Calculated properties

Crystal, Symmetry, Theory, Wavenumber of the most intense Raman band [1/cm], Area fraction of the most intense Raman line in per cent, Scattering efficiency per unit path length and solid angle of the strongest Raman peak [×10⁻⁹ per cm per sr], Spectrally integrated Raman efficiency (all bands) [×10⁻⁹ per cm per sr], Average electronic permittivity εel
orthorhombic Sr2InGaO5, No. 36, r²SCAN, 510, 14, 28, 190, 3.84
BaSrTeS, R3m, r2SCAN+rVV10 and r2SCAN, 147, 57, 130, 230, 5.01
cubic Ba2GaSbO6, No. 225, r²SCAN, 720, 88, 590, 670, 4.56
Mg2InSbO6, R3, r²SCAN, 701, 30, 79, 270, 3.71